- Si(111):CH$_3$ (one CH$_3$ bound to each first-layer Si), etch step (*Si)3Si(CH3) + H2O(g) + H2O(g) → (*Si)2Si(CH3)(OH) + *SiH + H2O(g) (H2O breaking the Si-Si back bond, with a second H2O as the proton's relay), 1.15 nm² supercell: r2SCAN+rVV10 (remark: the saddle covers only a later part of the step) lower bound on the imaginary frequency of the transition state 241 cm-1
- α-cristobalite SiO$_2$(101) surface with a coverage of 4.9 F/nm², etch step (*O)SiF3 + CHF3(g) → *OCHF2 + SiF4(g) (CHF3 breaking the last Si-O back bond; once the site has reacted with 2 HF), 1.63 nm² supercell: r2SCAN+rVV10 (remark: so low a frequency is only rough) lower bound on the imaginary frequency of the transition state 102 cm-1
- β-Si3N4(0001) with 6.0 NH2 and 6.0 NH per nm², reaction N-AlMe2* + NH3 + NH3 → N-AlMe(NH2)* + CH4 + NH3 (co-reactant's ligand exchange; following N-H* + AlMe3 → N-AlMe2* + CH4; the grafted Al is bonded to one N and two NH2 of the surface), 1.50 nm² cell: r2SCAN+rVV10 lower bound on the imaginary frequency of the transition state 1049 cm-1
- dimerized Ge(100)-(2×1) with one terminal Ge-F bond per dimer atom, etch step (*Ge)2(*GeF)GeF + HF(g) → (*Ge)2GeF2 + *GeHF (HF breaking the Ge-Ge dimer bond), 1.28 nm² supercell: r2SCAN+rVV10 (remark: so low a frequency is only rough) lower bound on the imaginary frequency of the transition state 129 cm-1
- (2×1) Si$_{0.5}$Ge$_{0.5}$(100) with one hydrogen atom chemisorbed on each atom of the surface dimers, etch step (*Ge)Si(OH)3 + H2O(g) → *GeH + Si(OH)4(g) (H2O breaking the last Si-Ge back bond; once the site has reacted with 2 H2O), initial coordination shell of the reacting Si: 3 O at 1.63, 1.64 and 1.64 Å plus 1 Ge at 2.39 Å, scissile bond 2.39 Å, supercell area 1.22 nm²: r2SCAN+rVV10 (remark: one random arrangement of the alloy; so low a frequency is only rough) lower bound on the imaginary frequency of the transition state 49 cm-1
- AlN(0001) with 0.75 ML NH$_2$ + 0.25 ML NH$_3$ on the surface Al atoms, reaction NH2* + BuPO3H2 → O2P(OH)Bu* + NH3 (BuPO3H2 = butylphosphonic acid), 1.00 nm² surface unit cell: r2SCAN+rVV10 (remark: the polar slab has an unscreened field) lower bound on the imaginary frequency of the transition state 39 cm-1